With r²SCAN on r²SCAN+rVV10 geometries, we obtain for an F atom (bonded to 2 Hf of the surface) of reacted WF6 (split into F5H2NW (with NH2 from the slab, on Hf and O) and F (on Hf)) on aminated m-HfO₂(001) surface with bridging NH₂ and bridging OH coverages of 3.8 and 3.8 nm⁻², respectively (0.95 nm⁻² coverage) (remark: the surface is metastable, as it has a lower form; other products may be lower) a ground-state Bader charge of F of -0.75 e, a q_Bader(F) with the core hole (hole charge included) of -0.02 e and a number of electrons gained by the adsorbate on core-hole formation from Bader analysis, which overestimates the charge transfer of 0.30.

With r²SCAN, we obtain for F on O's site next to In on Sn's site in alpha-SnO [P4/nmm] (charge 0, atom: F with 3 Sn at 2.32 to 2.36 Å, 1 In at 2.51 Å and 4 O at 2.62 to 2.71 Å, part of the defect) a ground-state Bader charge of F of -0.84 e.

With r²SCAN on r²SCAN+rVV10 geometries, we obtain for a surface F atom (bonded to Si, and to Hf of the adsorbate; level with the adsorbate-free surface's top heavy atom) beside intact adsorbed Hf(OMe)4 on β-Si3N4(0001) with 6.0 F and 6.0 NH per nm² (coverage 0.67 per nm²) (remark: at best metastable, as a reacted form is lower) a ground-state Bader charge of F of -0.87 e and a q_Bader(F) with the core hole (hole charge included) of -0.07 e.